Computed values

Task: estimate the DFT (PBEsol) result for AuCu2GeTe4 [I-42m] (+2% biaxial strain in the (001) plane).
Answer: calculated bandgap 0.00 eV